DFT results

Neutral N at an interstitial site (N$_{\mathrm{i}}$) in columbium carbide (I4/mmm) (biaxial ε$_{∥}$ = +1.6% on (001), 32 atoms/cell) was studied in GGA-PBE, where its density of states N(E) averaged over approximately E$_{F}$ ± 0.4 eV equals 0.338 states/eV per atom.

Cl substituting for S (site 1 of 3) in a sheet of NbMoS3Se (16.7% Cl) was studied in GGA-PBE (remark: doubtful: the average over energy may be far from the value at the Fermi level itself, and can even change the other way), where its density of states N(E) averaged over approximately E$_{F}$ ± 0.4 eV equals 0.305 states/eV per atom.

Within DFT-LDA, a neutral Ge-on-Pd antisite defect (GePd) in Heusler LiPd$_{2}$Ge (periodic cell with 32 atoms) is found to have a density of states N(E) averaged over approximately E$_{F}$ ± 0.4 eV of 0.374 states/eV per atom.

Within GGA-PBEsol, a neutral Rb monovacancy (VRb) in vacancy-ordered double perovskite Rb$_{2}$WCl$_{6}$ (Fm$\bar{3}$m) (periodic cell with 36 atoms) (remark: doubtful: the average over energy may be far from the value at the Fermi level itself, and can even change the other way) is found to have a density of states N(E) averaged over approximately E$_{F}$ ± 0.4 eV of 0.734 states/eV per atom.

A neutral Al monovacancy (VAl) in TaAl (R$\bar{3}$m) (periodic cell with 32 atoms) was studied in revPBE, where its density of states N(E) averaged over approximately E$_{F}$ ± 0.4 eV equals 0.764 states/eV per atom.

Within DFT-LDA, a neutral Te-on-Mo antisite defect (TeMo) in MoNbTe$_{4}$ (P$\bar{6}$m2) (periodic cell with 24 atoms) (remark: doubtful) is found to have a density of states N(E) averaged over approximately E$_{F}$ ± 0.4 eV of 0.695 states/eV per atom.

Within r²SCAN, carborundum (Cm) (remark: doubtful) is found to have a density of states N(E) averaged over approximately E$_{F}$ ± 0.4 eV of 0.116 states/eV per atom.

As incorporated on the Te sublattice (AsTe) (next to 3 Hf) in Hf$_{2}$ZrSe$_{3}$Te$_{3}$ (Cm) (dopant: As, 16.7%) was studied in DFT-LDA (remark: doubtful: the average over energy may be far from the value at the Fermi level itself, and can even change the other way), where its density of states N(E) averaged over approximately E$_{F}$ ± 0.4 eV equals 0.270 states/eV per atom.